At the DFT (LDA) level, Fe substituting for Al in InAlP2 in I-4m2 (1 in 8) (remark: doubtful: the moment doesn't fit the electron count, so bands are partly filled on this k-mesh) shows a net spin magnetic moment per cell of 4.134 Bohr magnetons and a max. atomic spin moment ms of 3.133 Bohr magnetons.
According to DFT-PBEsol, the (001) facet of keatite (SiO2) (film thickness 4.6 Å) has a theoretical band gap Eg of 1.71 eV. Experimentally, bulk SiO2 (quartz, P3121) has a band gap of 9.0 eV (approximate).